1. PtBrCl (Cc): DFT-PBE (remark: doubtful: it includes the strain energy of another functional's geometry) formation energy per atom -0.31 eV/atom
2. MoNbSSe3 (P3m1): DFT-PBE (remark: doubtful: it includes the strain energy of another functional's geometry) formation energy per atom -0.80 eV/atom
3. Mg4S2SeTe (P2/m): DFT-PBE energy relative to the ordered Cmmm structure -24.18 meV/atom
4. BaPbSn2O6 (Amm2), -1.5% biaxial strain in the (100) plane: PET-OMat-S (machine-learned potential) mean atomic volume 14.2 Å3/atom